DFT (PBEsol) predicts that delafossite CuAlO2 (R-3m, #166) has a theoretical min. direct gap of 2.567 eV.